Computed values

According to r²SCAN, the (001) surface of Lu2WO6 (P2/c) has a γ_surf of 1.24 J m⁻².
At the r²SCAN level, Pd₇Ba₆Li₁₆ (Fm3̄m, cubic) shows a density ρ of 4.33 g cm⁻³, an energy relative to the most stable decomposition products of 62 meV/atom, a cohesive energy per atom of 2.51 eV atom⁻¹ and a density of states at the Fermi energy of 0.55 per eV per atom.
According to r²SCAN, a H interstitial defect (Hᵢ) in Al₉Co₂Ba (P6/mmm, hexagonal) has a H binding energy (one added atom) of -0.01 eV, an effective volume of one added hydrogen atom of 2.2 Å³ and a change in total magnetic moment of the cell on adding one H atom of 0.00 μB.
At the r²SCAN level, AlBiSr₂O₆ (Fm3̄m, cubic) shows a shear modulus of 98 GPa and a tensile modulus of 244 GPa.
According to r²SCAN, BiGd₃O₆ (C2/m, monoclinic) (remark: the magnetic order is undecided) has a largest atomic magnetic moment of 6.85 μB, a net magnetization of 0.18 T and a FM stabilisation energy against the most favourable competing order of -4 meV per magnetic atom.
At the r²SCAN level, Ba₂Na₂CsH₅Cl₂ (I4/mmm, tetragonal) shows a bulk modulus B of 25 GPa.
At the r²SCAN level, InCo₂Th₂ (Immm, orthorhombic) shows a ΔE_f of -0.20 eV atom⁻¹.
At the r²SCAN level, AlPrCaO₄ (I4mm, tetragonal) shows a mean atomic volume of 11.9 A^3/atom.
According to r²SCAN, a (110) slab of Ru₂ScB₂ (Fddd, orthorhombic) has a γ_surf of 2.13 J m⁻².
At the HSE06 level, TcTa₃ThY₁₁O₂₈ (P2, monoclinic) shows a calculated band gap of 3.67 eV.
At the PBEsol level, VTaC₂ (R3̄m, rhombohedral) shows a shear modulus of 232 GPa and a tensile modulus of 563 GPa.
According to r2SCAN+U, Mn4CrO8 (C2/m) has a density ρ of 4.46 g cm⁻³.